We ran DFT (LDA) on CoAg3 (space group P-6m2) (remark: doubtful: it includes the strain energy of another functional's geometry) and found that its formation energy from the elements is 0.3 eV per atom.
We ran SCAN on MoTi2Al6 (space group C222) and found that its formation energy from the elements is -0.2 eV per atom.
We ran SevenNet-0 (machine-learned potential) on YSc2B2N5 (space group Immm) and found that its formation energy from the elements is -0.5 eV per atom.
When Na6LiAuS4 (space group C2/m) is calculated with DFT-PBE, the formation energy from the elements is -1.0 eV per atom.